Simulation summary

Compound  Symmetry  Theory  Result
Ba3Cu2Al2F16 (barium copper aluminum fluoride)  P21  r2SCAN  distance to the next valence band of its spin 0.00 eV; distance to the valence top of the other spin 0.10 eV
MnCr3Se8 (manganese chromium selenide)  R-3m  r²SCAN+rVV10  nearest neighbours (Mn–Se) 2.47 Å; nearest neighbours (Cr–Se) 2.49 Å
Mn5Ga3Ge2 (manganese gallium germanide)  Cmcm  r2SCAN  mean Bader charge (Mn) 0.35 e; mean Bader charge (Ga) -0.16 e; mean Bader charge (Ge) -0.63 e
Ta2P5 (tantalum phosphide)  Pnma  r2SCAN  nearest neighbours (P–P) 2.15 Å; nearest neighbours (Ta–P) 2.51 Å
LaRhAl intermetallic  Pnma  r2SCAN  electrons per atom (filled shells, Al 3p) 2.0; band centre from the Fermi level (filled shells, Al 3p) -2.57 eV
Au2AgSn  Pmmn  r2SCAN  permittivity at 633 nm (ε1) -15; permittivity at 633 nm (ε2) 27
Mg2PO4Cl  Pna21  r2SCAN  elastic constant (C11) 143 GPa; elastic constant (C12) 57.1 GPa; elastic constant (C13) 45.7 GPa; elastic constant (C22) 122 GPa; elastic constant (C23) 54.1 GPa; elastic constant (C33) 160 GPa
Ti2CoB2 (titanium cobalt boride)  Cmmm  r2SCAN  formation energy -0.81 eV per atom
Mg8AgZn2 intermetallic  C2/m  r2SCAN  shear modulus 25.2 GPa; Young's modulus 64.2 GPa; Poisson ratio 0.27; density 3.28 g/cm³; hydrostatic bulk modulus 46.8 GPa; universal anisotropy index 0.95
Li4BiRhO6 (lithium bismuth rhodium oxide)  C2  r2SCAN  theoretical band gap 1.21 eV
KNb2Cl11 (potassium niobium chloride)  P-1  r²SCAN+rVV10  nearest neighbours (Nb–Cl) 2.26 Å; nearest neighbours (K–Cl) 3.16 Å
Mg17PtAl11 intermetallic  Cm  r2SCAN  states at the Fermi level per eV per atom of its element (Pt 5d) 0.20; states at the Fermi level per eV per atom of its element (Al 3p) 0.32
TaV3Se8 (tantalum vanadium selenide)  R-3m  r²SCAN+rVV10  theoretical band gap with spin-orbit coupling 0.00 eV
Rb2B4O5(OH)4·H2O  P-1  r2SCAN  electron effective mass 0.59 electron masses
Cs3Cu2Br5 (cesium copper bromide)  Pnma  r²SCAN+rVV10  bulk modulus 16 GPa
CaCuF4 (calcium copper fluoride)  I4/mcm  r2SCAN  electrons per atom (filled shells, Cu 3d) 9.1; band centre from the valence band top (filled shells, Cu 3d) -1.41 eV; electrons per atom (filled shells, F 2p) 5.7; band centre from the valence band top (filled shells, F 2p) -3.34 eV
ordered RbAuSe0.5S0.5  Amm2  r²SCAN+rVV10 shifted to the HSE06 gap  refractive index at long wavelengths 2.19; electronic permittivity 4.80; refractive index at 589 nm 2.31; birefringence at long wavelengths 0.385; birefringence at 589 nm 0.460; Abbe number 13
Ca3Ir7B2  R-3m  r2SCAN  mean Bader basin volume (Ca) 12.1 Å³; mean Bader basin volume (Ir) 19.7 Å³; mean Bader basin volume (B) 6.7 Å³
La3C2 (lanthanum carbide)  P-3m1  r²SCAN+rVV10  shear modulus 15.4 GPa; Young's modulus 40.8 GPa; Poisson ratio 0.33; density 5.77 g/cm³; hydrostatic bulk modulus 36.3 GPa; universal anisotropy index 8.1
Sr2NiIn2Sn4 intermetallic  I4/mmm  r2SCAN  formation energy -0.37 eV per atom
C14 Laves phase Re2Ho  -  r2SCAN  colour CIELAB (L*) 82; colour CIELAB (a*) 1; colour CIELAB (b*) 5; colour CIELAB (C*) 5
V2O2BrCl  Pmm2  r²SCAN+U+rVV10 shifted to the HSE06 gap  onset of direct absorption at 1 per μm 3.18 eV; theoretical onset above band gap 0.40 eV; onset of direct absorption at 10 per μm 3.29 eV; direct absorption at 589 nm 0.00 per μm; efficiency of an ideal solar cell 0.5 μm thick by direct absorption 2.8 %
Sc3S4 (scandium sulfide)  C2/m  r2SCAN  width of hyperbolic range 0.02 eV; mean interband ε2 from 800 to 2500 nm 3.5
CuInSn intermetallic  F-43m  r2SCAN  shear modulus 27.0 GPa; Young's modulus 72.1 GPa; Poisson ratio 0.33; density 7.71 g/cm³; hydrostatic bulk modulus 72.6 GPa; universal anisotropy index 0.03